[r2SCAN] Ag7 Al2 Mg2 (Imm2, orthorhombic): wavelength of the reflectance dip = 600 nm, reflectance at the dip minimum = 68 %
[r2SCAN+rVV10] Bi2 Se6 Tl2 U1 (C2/m, monoclinic): modulus of the U atomic spin moment with SO coupling = 1.85 Bohr magnetons
[r2SCAN+U] B2 Ba2 Co1 O6 (C2/m, monoclinic): mean Bader charge on barium atoms = 1.63 e, mean Bader charge on cobalt atoms = 1.38 e, mean Bader charge on boron atoms = 2.39 e, mean Bader charge on oxygen atoms = -1.57 e
[r2SCAN+rVV10] C5H12BaCl2O11P2 (C2/m, monoclinic): band-gap shift per unit pressure = 22.6 meV/GPa, computed derivative of the band gap with respect to ln V = -0.43 eV, computed change in the smallest direct energy gap per unit volumetric strain = -0.45 eV, hydrostatic bulk modulus = 18.9 GPa
[r2SCAN+U shifted to the HSE06 gap] Li7 Mo1 O6 (P1, triclinic): computed absorption edge offset above Eg = 0.10 eV, E_onset (direct absorption, α = 10/μm) = 3.97 eV, 589 nm absorption coefficient due to k-conserving transitions = 2.6 per μm, theoretical maximum power conversion efficiency of a 0.5 μm thick solar cell from direct absorption = 13.7 %
[r2SCAN+rVV10 shifted to the HSE06 gap] Cm2Cl3 (C2/m, monoclinic): computed absorption edge offset above Eg = 0.05 eV, E_onset (direct absorption, α = 10/μm) = 1.58 eV, 589 nm absorption coefficient due to k-conserving transitions = 26 per μm, theoretical maximum power conversion efficiency of a 0.5 μm thick solar cell from direct absorption = 31.3 %
[r2SCAN] Ag1 As1 O8 S2 (R-3, rhombohedral): electric field gradient (EFG) Vzz at sulfur nuclei = -3.00 ×10²¹ V/m², ηQ(S) = 0.00, S quadrupolar coupling constant CQ (absolute value) = 5.04 MHz, highest pure quadrupole resonance frequency of sulfur = 2.52 MHz
[r2SCAN+rVV10] Tl2BaCaI6 (R3): Tl 6s electron count per atom (filled states) = 2.0, VBM-referenced center of mass of the occupied Tl 6s partial DOS = -3.82 eV, Tl 6p electron count per atom (filled states) = 0.9, Ba 5p electron count per atom (filled states) = 6.0, VBM-referenced center of mass of the occupied Ba 5p partial DOS = -12.53 eV, I 5p electron count per atom (filled states) = 5.6
[r2SCAN] Er2 O4 S1 Si1 (Cmce, orthorhombic): electron effective mass along the a axis = 2.1 m_0, electron m* (∥ b) = 2.1 m_0, conduction-band effective mass along c = 2.6 m_0
[r2SCAN] Al1 Ge3 La2 Rh4 (P-4m2, tetragonal): interband ε2 at 0.5 eV = 68, interband ε2 at 0.75 eV = 54, interband ε2 at 1 eV = 36, interband ε2 at 1.25 eV = 23, interband ε2 at 1.5 eV = 18, interband ε2 at 2 eV = 14
[r2SCAN+rVV10] Ba1 Cd2 Cl9 Cs3 (P-3m1, trigonal): splitting of the top two valence bands = 0.00 eV
[r2SCAN] Al4 Au3 Cu1 Y2 (P-4m2, tetragonal): computed band gap with SOC = 0.00 eV